First-principles data

Formula & Symmetry & Case & Theory & Remark & Result \\
\hline
Ag in place of one Ir atom 2.3 Å below the Al/Ir-terminated IrAl(110) surface & - & - & rev-vdW-DF2 & this method missed its lab check on pure metals & substitution energy (Ag taken from solid Ag, Ir returned to solid Ir) 1.58 eV; segregation energy (from the like site 4.4 Å deep, negative if this site is favored) -0.58 eV \\
rutile SnO$_2$ & P4$_2$/mnm & As in an interstitial position, Δμ$_i$ = 0 for all elements, relative to the elemental phases & r2SCAN with HSE06 band edges & a lower state may be missing; an unsure finite-size correction; the guest may have taken a host atom's site; not checked against measurements & formation energy with Fermi level in mid gap 1.48 eV; most stable charge with Fermi level in mid gap 3 e \\
the gas-phase dissociation SiCl2(AsH3) → SiCl2 + AsH3 & - & - & r2SCAN-D4//ωB97X-D3(BJ) & not checked against measurements & bond dissociation energy at 0 K 0.26 eV \\
HfO$_2$ in the centrosymmetric, antipolar orthorhombic Pbca structure & - & coherent with the (011) plane of the polar phase at +2% biaxial strain, in its own most stable orientation & HSE06 on r2SCAN+rVV10 geometries & not checked against measurements & energy relative to the polar Pca21 film 0.1 meV per formula unit \\
surface-fluorinated monoclinic HfO$_2$(-111) (F coverage: 18.3 atoms/nm²) & - & reaction Hf* + 4 F* + 2 pyridine(g) → Hf vacancy + HfF4(py)2(g) (py = pyridine) at a top Hf atom (originally bonded to already come out onto the surface, 6.3 Å from its site, and has 6 F), reconstructed surface, 1.31 nm² cell & r2SCAN+rVV10 & not checked against measurements; the surface has many rebuilt forms, and lower ones may exist; the surface is metastable, as it has a lower form & overall reaction energy per atom removed 0.57 eV \\
NO* adlayer on Sc–Si-terminated ScSi(010) (axis lengths c < a < b) & - & surface cell area 1.16 nm² & RPBE//rev-vdW-DF2 & not checked against measurements; the surface itself rearranges; at best metastable in rev-vdW-DF2; the program warned about an electronic state; may be far too high, as forms that rebuild the surface were set aside & mean adsorption energy per adsorbate (negative if bound) (8.6 per nm²) -2.43 eV \\
atomic S adsorbed on bare NiAl(110) & - & coverage 1.08 per nm² & RPBE & - & shortest bond from adsorbate S to surface Ni 2.29 Å \\
clean RuAl(110) & - & F atom (bonded to Al and Ru of the surface) of reacted HF (split into F (on Al and Ru) and H (on Ru)), surface coverage 1.00 nm⁻² & r2SCAN on r2SCAN+rVV10 geometries & other products may be lower & Bader charge of F (ground state) -0.83 e; Bader charge of F (with the core hole, counting its charge) -0.11 e; adsorbate's gain of Bader electrons with the core hole (which overstates the charge transfer) 0.27 \\